When a free-standing (001) slab of monoclinic (P21/c) Hf0.5Zr0.5O2 with 6 cation layers (Hf and Zr on alternating planes, each surface covered with 3 H2O per 27 Å² cell) is calculated with PBEsol on r2SCAN+rVV10 geometries (remark: not checked against measurements; some molecules are loosely bound and turn easily; sensitive to the arrangement of H), the absolute vacuum-level difference between the two surfaces is 1.14 eV.